Calculated properties

We ran r2SCAN meta-GGA on Hf and Zr on each other's sites in Hf₃ZrO₈ [P1̄] (charge: 0) and found that its energy to exchange two nearby atoms is 0.00 eV.
When Mg at the In position (MgIn) in In₇GaO₁₂ [C2/c] (Wyckoff position 4a at (0, 0, 0), chemical potentials most favourable to the defect) is calculated with r2SCAN with HSE06 band edges (remark: further charges may be stable), the formation energy with Fermi level in mid gap is 1.73 eV.